Simulation summary

Task: estimate the r2SCAN+rVV10 result for interstitial C at the coincidence interface of Pnma NiSi(010) with two sheets of graphene (one solute atom per 1.13 nm², matched at 4:21 surface cells, rotated by 12.6°, graphene strained by 2.4% and 1%) (remark: not checked against measurements; an idealized interface, with no sites tried inside the graphene).
Answer: free-surface segregation energy from an interstitial site in bulk NiSi (negative if bound) (solute on the graphene fracture surface) 3.29 eV